According to r²SCAN+rVV10, Al2Sb2Sr (R-3m) (at 600 kelvin) has a phononic part of the thermal conductivity of 4.6 W m⁻¹ K⁻¹, a k_L (no isotope scattering) of 4.6 W m⁻¹ K⁻¹, a lattice thermal conductivity of a polycrystal with 100 nm grains of 3.5 W m⁻¹ K⁻¹, a phonon thermal diffusivity D_ph of 3.3 mm²/s, an isochoric heat capacity Cv of 1.37 MJ/(m³ K) and a mode-heat-capacity-weighted average anharmonic linewidth as a percentage of frequency of 1.8.
According to DFT-r2SCAN, AsCa2PZn (Cmc2_1) (at 600 kelvin) has a phononic part of the thermal conductivity of 1.5 W m⁻¹ K⁻¹, a k_L (no isotope scattering) of 1.5 W m⁻¹ K⁻¹, a lattice thermal conductivity of a polycrystal with 100 nm grains of 1.3 W m⁻¹ K⁻¹, a phonon thermal diffusivity D_ph of 0.84 mm²/s, an isochoric heat capacity Cv of 1.78 MJ/(m³ K) and a mode-heat-capacity-weighted average anharmonic linewidth as a percentage of frequency of 3.5.
At the r²SCAN+rVV10 level, BiSe2 (C2/m) (at 300 K) shows a phononic part of the thermal conductivity of 2.0 W m⁻¹ K⁻¹, a k_L (no isotope scattering) of 2.0 W m⁻¹ K⁻¹, a lattice thermal conductivity of a polycrystal with 100 nm grains of 1.4 W m⁻¹ K⁻¹, a phonon thermal diffusivity D_ph of 1.4 mm²/s, an isochoric heat capacity Cv of 1.37 MJ/(m³ K) and a mode-heat-capacity-weighted average anharmonic linewidth as a percentage of frequency of 3.1.
At the DFT-r2SCAN level, MgO5Ti2 (Cmc2_1) (at 300 kelvin) shows an a-axis lattice thermal conductivity of 7.1 W m⁻¹ K⁻¹, a b-axis lattice thermal conductivity of 5.3 W m⁻¹ K⁻¹ and a lattice thermal conductivity along the c axis of 6.4 W m⁻¹ K⁻¹.
At the DFT-r2SCAN level, Ba2P2TeO9 (P-1) (at 600 K) shows an a-axis lattice thermal conductivity of 0.85 W m⁻¹ K⁻¹, a b-axis lattice thermal conductivity of 1.0 W m⁻¹ K⁻¹ and a lattice thermal conductivity along the c axis of 0.95 W m⁻¹ K⁻¹.
At the r²SCAN+U level, β′-LiNiO4P (at 600 kelvin) shows a phononic part of the thermal conductivity of 4.7 W m⁻¹ K⁻¹, a k_L (no isotope scattering) of 4.7 W m⁻¹ K⁻¹, a lattice thermal conductivity of a polycrystal with 100 nm grains of 3.9 W m⁻¹ K⁻¹, a phonon thermal diffusivity D_ph of 1.2 mm²/s, an isochoric heat capacity Cv of 3.79 MJ/(m³ K) and a mode-heat-capacity-weighted average anharmonic linewidth as a percentage of frequency of 6.2.
According to DFT-r2SCAN, zircon-type CrEuO4 (at 600 kelvin) has a phononic part of the thermal conductivity of 3.0 W m⁻¹ K⁻¹, a k_L (no isotope scattering) of 3.0 W m⁻¹ K⁻¹, a lattice thermal conductivity of a polycrystal with 100 nm grains of 2.4 W m⁻¹ K⁻¹, a phonon thermal diffusivity D_ph of 1.1 mm²/s, an isochoric heat capacity Cv of 2.66 MJ/(m³ K) and a mode-heat-capacity-weighted average anharmonic linewidth as a percentage of frequency of 5.9.
At the r²SCAN+U level, Ba2FeInO5 (Imma) (at 300 K) shows an a-axis lattice thermal conductivity of 3.3 W m⁻¹ K⁻¹, a b-axis lattice thermal conductivity of 1.8 W m⁻¹ K⁻¹ and a lattice thermal conductivity along the c axis of 2.5 W m⁻¹ K⁻¹.
At the DFT-r2SCAN level, BCCl2NSr3 (Pnma) (at 600 kelvin) shows an a-axis lattice thermal conductivity of 0.51 W m⁻¹ K⁻¹, a b-axis lattice thermal conductivity of 1.4 W m⁻¹ K⁻¹ and a lattice thermal conductivity along the c axis of 0.77 W m⁻¹ K⁻¹.
According to DFT-r2SCAN, Bi2CaO6 (P4_2/mnm) (at 600 kelvin) has an a-axis lattice thermal conductivity of 4.1 W m⁻¹ K⁻¹, a b-axis lattice thermal conductivity of 4.1 W m⁻¹ K⁻¹ and a lattice thermal conductivity along the c axis of 3.9 W m⁻¹ K⁻¹.
According to DFT-r2SCAN, K2Mg2O7Si2 (P-31m) (at 300 kelvin) has a phononic part of the thermal conductivity of 7.0 W m⁻¹ K⁻¹, a k_L (no isotope scattering) of 7.1 W m⁻¹ K⁻¹, a lattice thermal conductivity of a polycrystal with 100 nm grains of 5.3 W m⁻¹ K⁻¹, a phonon thermal diffusivity D_ph of 2.7 mm²/s, an isochoric heat capacity Cv of 2.60 MJ/(m³ K) and a mode-heat-capacity-weighted average anharmonic linewidth as a percentage of frequency of 1.5.
At the DFT-r2SCAN level, hcp Hf (at 600 kelvin) (remark: metallic, and in good metals electrons carry most of the heat; by r2SCAN, their part is 26 W/(m K) at 300 K; the lattice part leaves out scattering by electrons, so may be too high) shows a phononic part of the thermal conductivity of 8.0 W m⁻¹ K⁻¹, a k_L (no isotope scattering) of 8.1 W m⁻¹ K⁻¹, a lattice thermal conductivity of a polycrystal with 100 nm grains of 6.7 W m⁻¹ K⁻¹, a phonon thermal diffusivity D_ph of 4.4 mm²/s, an isochoric heat capacity Cv of 1.84 MJ/(m³ K) and a mode-heat-capacity-weighted average anharmonic linewidth as a percentage of frequency of 1.4.